We ran PBE on orthorhombic In5P2As2Sb [Imm2] (remark: doubtful) and found that its Θ_D (elastic) is 241.1 K.
When the point defect F(O) in rutile-type ruthenium oxide (12.5% F doping) is calculated with PBEsol, the lattice parameter a is 4.500 Å, the cell length c is 3.108 Å, the ⟨d⟩ from the doped site to its 3 NNs is 2.094 Å and the per-atom volume change ΔV/V_0 is 1.937 %.